Computed values

Task: estimate the r2SCAN-D4//ωB97X-D3(BJ) result for the gas-phase EI fragmentation pathway CuCl(N2) + e⁻ → Cu(N2) + Cl⁺ + 2e⁻ (remark: not checked against measurements; a ligand is only loosely held, with no true bond).
Answer: thermochemical threshold E_th(0 K) 18.22 eV

Task: estimate the r2SCAN-D4//ωB97X-D3(BJ) result for the gas-phase dissociative electron attachment e⁻ + CFCl → CF + Cl⁻ (remark: not checked against measurements).
Answer: thermochemical threshold E_th(0 K) -0.08 eV

Q: What does r2SCAN-D4//ωB97X-D3(BJ) give for the gas-phase dissociative electron attachment e⁻ + MoCl2(OEt) → MoCl(OEt)⁻ + Cl (remark: not checked against measurements)?
A: The thermochemical threshold E_th(0 K) is 2.88 eV.

Q: What does ωB97M-V//ωB97X-D3(BJ) give for the formation of the SnFBr⁺/F⁻ ion pair in electron collisions with free SnF2Br molecules (remark: not checked against measurements)?
A: The thermochemical threshold E_th(0 K) is 9.59 eV.

Q: What does B2GP-PLYP-D3(BJ)//ωB97X-D3(BJ) give for the gas-phase dissociative ionization e⁻ + SnH2Et → SnHEt + H⁺ + 2 e⁻ (remark: not checked against measurements)?
A: The thermochemical threshold E_th(0 K) is 15.50 eV.

Task: estimate the CCSD(T)//ωB97X-D3(BJ) result for the gas-phase dissociative ionization e⁻ + SeHPh → SeH⁺ + Ph + 2 e⁻ (remark: not checked against measurements).
Answer: thermochemical threshold E_th(0 K) 12.93 eV

Task: estimate the PBE0-D3(BJ)//ωB97X-D3(BJ) result for the gas-phase dissociative ionization e⁻ + WF5(OiPr) → WF4(OiPr) + F⁺ + 2 e⁻ (remark: not checked against measurements).
Answer: thermochemical threshold E_th(0 K) 22.35 eV

Task: estimate the B2GP-PLYP-D3(BJ)//ωB97X-D3(BJ) result for the dissociation of an isolated SiHBrI molecule into SiHI and Br⁻ upon capture of a free electron (remark: not checked against measurements).
Answer: thermochemical threshold E_th(0 K) -0.56 eV

Q: What does r2SCAN-D4//ωB97X-D3(BJ) give for the gas-phase dissociative ionization e⁻ + RhBr2 → RhBr + Br⁺ + 2 e⁻ (remark: not checked against measurements)?
A: The thermochemical threshold E_th(0 K) is 14.76 eV.

Task: estimate the r2SCAN-D4//ωB97X-D3(BJ) result for the gas-phase dissociative ionization e⁻ + GeF4(OMe2) → GeF3(OMe2) + F⁺ + 2 e⁻ (remark: not checked against measurements).
Answer: thermochemical threshold E_th(0 K) 22.67 eV

Task: estimate the r2SCAN-D4//ωB97X-D3(BJ) result for the gas-phase dissociative electron attachment e⁻ + SnO(OH)2 → Sn(OH)2⁻ + O (remark: not checked against measurements).
Answer: thermochemical threshold E_th(0 K) 1.93 eV

Q: What does CCSD(T)//ωB97X-D3(BJ) give for the gas-phase dissociative electron attachment e⁻ + P(NMe2)2 → P(NMe2) + NMe2⁻ (remark: not checked against measurements; spin-contaminated)?
A: The thermochemical threshold E_th(0 K) is 2.25 eV.

Q: What does CCSD(T)//ωB97X-D3(BJ) give for the gas-phase dissociative ionization e⁻ + ClF2 → ClF⁺ + F + 2 e⁻ (remark: not checked against measurements)?
A: The thermochemical threshold E_th(0 K) is 13.18 eV.

Q: What does B2GP-PLYP-D3(BJ)//ωB97X-D3(BJ) give for the gas-phase dissociative electron attachment e⁻ + MnCl(CO)5 → MnCl(CO)4⁻ + CO (remark: not checked against measurements; spin-contaminated)?
A: The thermochemical threshold E_th(0 K) is -0.61 eV.

Q: What does ωB97M-V//ωB97X-D3(BJ) give for the gas-phase dissociative ionization e⁻ + Hf(NEt2)2 → Hf(NEt2)⁺ + NEt2 + 2 e⁻ (remark: not checked against measurements)?
A: The thermochemical threshold E_th(0 K) is 9.48 eV.

Task: estimate the B2GP-PLYP-D3(BJ)//ωB97X-D3(BJ) result for the gas-phase dissociative electron attachment e⁻ + InMe(OAc) → In(OAc)⁻ + CH3 (remark: not checked against measurements).
Answer: thermochemical threshold E_th(0 K) 0.43 eV

Task: estimate the PBE0-D3(BJ)//ωB97X-D3(BJ) result for the gas-phase EI fragmentation pathway HfH2Cl2 + e⁻ → HfH2Cl + Cl⁺ + 2e⁻ (remark: not checked against measurements).
Answer: thermochemical threshold E_th(0 K) 18.44 eV

Task: estimate the CCSD(T)//ωB97X-D3(BJ) result for the gas-phase dissociative electron attachment e⁻ + BHMeCl → BHCl + CH3⁻ (remark: not checked against measurements).
Answer: thermochemical threshold E_th(0 K) 4.41 eV

Task: estimate the ωB97M-V//ωB97X-D3(BJ) result for the gas-phase dissociative electron attachment e⁻ + AlH(NH3) → Al(NH3) + H⁻ (remark: not checked against measurements; a structure keeps a stray imaginary mode).
Answer: thermochemical threshold E_th(0 K) 2.38 eV

Q: What does r2SCAN-D4//ωB97X-D3(BJ) give for the gas-phase dissociative ionization e⁻ + SnMeI → SnMe + I⁺ + 2 e⁻ (remark: not checked against measurements)?
A: The thermochemical threshold E_th(0 K) is 13.22 eV.

Task: estimate the r2SCAN-D4//ωB97X-D3(BJ) result for the gas-phase dissociative electron attachment e⁻ + SI → S⁻ + I (remark: not checked against measurements).
Answer: thermochemical threshold E_th(0 K) 0.24 eV

Q: What does PBE0-D3(BJ)//ωB97X-D3(BJ) give for the dissociation of an isolated MoCl(CO) molecule into Mo(CO) and Cl⁻ upon capture of a free electron (remark: not checked against measurements)?
A: The thermochemical threshold E_th(0 K) is 1.23 eV.

Task: estimate the CCSD(T)//ωB97X-D3(BJ) result for the gas-phase dissociative electron attachment e⁻ + SO → S⁻ + O (remark: not checked against measurements).
Answer: thermochemical threshold E_th(0 K) 3.21 eV

Q: What does CCSD(T)//ωB97X-D3(BJ) give for the gas-phase ion-pair process e⁻ + SiH3(OAc) → SiH3⁺ + OAc⁻ + e⁻ (remark: not checked against measurements)?
A: The thermochemical threshold E_th(0 K) is 9.76 eV.

Task: estimate the PBE0-D3(BJ)//ωB97X-D3(BJ) result for dissociative electron ionisation of an isolated AlHF2 molecule into AlHF⁺, atomic fluorine and 2 outgoing electrons (remark: not checked against measurements).
Answer: thermochemical threshold E_th(0 K) 14.36 eV

Task: estimate the r2SCAN-D4//ωB97X-D3(BJ) result for the gas-phase dissociative ionization e⁻ + MoH2Cl4 → MoH2Cl3⁺ (rearranged) + Cl + 2 e⁻ (remark: not checked against measurements; the neutral has a lower form).
Answer: thermochemical threshold E_th(0 K) 10.48 eV

Task: estimate the r2SCAN-D4//ωB97X-D3(BJ) result for the dissociation of an isolated InCl2Br molecule into InClBr and Cl⁻ upon capture of a free electron (remark: not checked against measurements).
Answer: thermochemical threshold E_th(0 K) 0.01 eV

Q: What does B2GP-PLYP-D3(BJ)//ωB97X-D3(BJ) give for the gas-phase ion-pair formation e⁻ + Mo(NtBu)(NH2)2 → Mo(NH2)2⁻ + NtBu⁺ (rearranged) + e⁻ (remark: not checked against measurements; the double hybrid and the other functionals disagree; a ground state's spin is unsure; spin-contaminated)?
A: The thermochemical threshold E_th(0 K) is 10.57 eV.

Task: estimate the ωB97M-V//ωB97X-D3(BJ) result for the formation of the CH2Br⁺/Br⁻ ion pair in electron collisions with free CH2Br2 molecules (remark: not checked against measurements).
Answer: thermochemical threshold E_th(0 K) 8.02 eV

Q: What does PBE0-D3(BJ)//ωB97X-D3(BJ) give for the dissociation of an isolated AlCl2(NSi2H6) molecule into AlCl(NSi2H6) and Cl⁻ upon capture of a free electron (remark: not checked against measurements)?
A: The thermochemical threshold E_th(0 K) is 1.39 eV.

Task: estimate the r2SCAN-D4//ωB97X-D3(BJ) result for the gas-phase dissociative electron attachment e⁻ + BMe2(OCH2CF3) → BMe(OCH2CF3) + CH3⁻ (remark: not checked against measurements).
Answer: thermochemical threshold E_th(0 K) 4.22 eV

Q: What does r2SCAN-D4//ωB97X-D3(BJ) give for dissociative electron ionisation of an isolated AlCl(OH2) molecule into Al(OH2)⁺, atomic chlorine and 2 outgoing electrons (remark: not checked against measurements)?
A: The thermochemical threshold E_th(0 K) is 10.37 eV.